Compound  Symmetry  System  Theory  Computed max. energy gap near EF [eV]  Computed electronic gap between occupied and empty levels [eV]
Sn3GeO8  C2/m  Sb substituting for Sn (site 1 of 2), 1 in 12  r2SCAN+rVV10  1.536  0.000